Calculations on the splitting of the silicon–fluorine bond of Si(SiH3)3–F (a cluster mimicking silicon etched with a halogen) by solvent water with assistance from HF (3 additional explicit water molecules, 1 M etchant, associative mechanism) with ωB97M-V/C-PCM//B3LYP-D4 (remark: this method missed its lab check; no saddle was found, so a constrained structure stands in for it) yield a free energy of the Si–O bond-forming transition state TS1 relative to the isolated reactants at 25 °C of 67.2 kJ/mol.